DFT results

formula	space group	system	theory	remark	room-temperature resistivity [uOhm cm]
CaGeZn	#129	-	r²SCAN	-	53
Ti2Nb3	R-3m	on the lattice of Ti2W3	r²SCAN	-	49
ScZrPd6	P4/mmm	-	GGA-PBEsol	-	9
AlGa2	#12	-	GGA-PBEsol	-	7
BaRhSi2	#166	-	GGA-PBEsol	-	51
GeSc2Te	#166	-	GGA-PBEsol	-	20
HfW	#11	-	GGA-PBEsol	-	27
PtRh	#123	-	GGA-PBEsol	-	6
NbW2	#227	-	GGA-PBEsol	doubtful: two programs disagree under PBEsol	95
ScHfN	P-6m2	-	GGA-PBEsol	-	34
CaAlSi	I41md	-	GGA-PBEsol	-	102
TaZrC2	Pmmn	-	GGA-PBEsol	-	18
NiSiTa	#189	lattice parameters set to ZrNiSi values	GGA-PBEsol	doubtful	212
AlAu4Hf	#65	-	GGA-PBEsol	-	14